Simulation summary

With r2SCAN, we obtain for Ca₂NiCuGa in Imm2 a density of states at the Fermi level of 0.56 per eV per atom. Calculations on La₂Ru₃Ir in R3̄m with r2SCAN yield a density of states at the Fermi level of 0.96 per eV per atom. With r2SCAN, we obtain for Fe₃ZnC in R3̄m a density of states at the Fermi level of 0.34 per eV per atom. With r2SCAN, we obtain for Ba₄SrIn in P4/mmm a density of states at the Fermi level of 0.44 per eV per atom. With r2SCAN, we obtain for Sc2AuSe in R-3m a density of states at the Fermi level of 0.48 per eV per atom. With r2SCAN, we obtain for YFe₄B₂ in Cmmm a density of states at the Fermi level of 0.34 per eV per atom. Calculations on GdNiAl₄Ge₂ in R3̄m with r2SCAN yield a density of states at the Fermi level of 0.17 per eV per atom. Calculations on Cu2AuAl in I4/mmm with r2SCAN yield a density of states at the Fermi level of 0.27 per eV per atom. With r2SCAN, we obtain for Hf₂TaAlB₈ in P6/mmm a density of states at the Fermi level of 0.17 per eV per atom. Calculations on TbCoGa in Pnma with r2SCAN yield a density of states at the Fermi level of 0.48 per eV per atom. With r2SCAN, we obtain for Fe₄Ni₇Pt in P1̄ a density of states at the Fermi level of 0.73 per eV per atom. Calculations on HfMn₂Ge₂ in I4/mmm with r2SCAN yield a density of states at the Fermi level of 0.46 per eV per atom.